DFT results

compound & system & functional & remark & result \\
\hline
amorphous oxide with a metal composition of In:Ga:Zn = 3:1:2 & In atom (bonded to 7 O at 2.10 to 2.64 Å), quenched sample no. 7, free of defects & LAK on r2SCAN geometries & such values missed their lab check, which had only other elements; a learned potential made the glass & QCC C_Q for In-115 268 MHz \\
amorphous indium zinc oxide with an atomic In:Zn ratio of 2:1 & In atom (bonded to 5 O; 3.51 Å from the defect) at an O vacancy holding one H (charge +1; as H on metal; the missing O was bonded to 3 In; nearest metals In at 1.8 Å, In at 2.1 Å, In at 3.5 Å, In at 3.6 Å and In at 3.6 Å) & r2SCAN & such values missed their lab check, which had only other elements; a learned potential made the glass; includes a lasting rearrangement of the glass & QCC C_Q for In-115 -190 MHz; η (EFG) 0.44 \\
amorphous In2O3 & In atom (bonded to 5 O; to 6 O without the defect; 2.52 Å from the defect) at an O vacancy holding two H (charge +2; as one H on metal and a hydroxyl; the missing O was bonded to 4 In; nearest metals In at 1.9 Å, In at 2.2 Å, In at 2.3 Å, In at 2.5 Å and In at 3.7 Å) & r2SCAN & such values missed their lab check, which had only other elements; a learned potential made the glass & QCC C_Q for In-115 -279 MHz; η (EFG) 0.26 \\
amorphous oxide with a metal composition of In:Ga:Zn = 5:1:3 & In atom (bonded to 5 O; 3.86 Å from the defect) at an O vacancy holding one H (charge -1; as H on metal; the missing O was bonded to 1 Ga and 2 Zn; nearest metals Zn at 2.0 Å, Zn at 2.0 Å, Ga at 2.1 Å, In at 2.6 Å and Ga at 3.3 Å) & LAK on r2SCAN geometries & such values missed their lab check, which had only other elements; a learned potential made the glass; metals trap two of the electrons, and in HSE06 such forms are almost never as stable as charge +1 & QCC C_Q for In-115 -155 MHz \\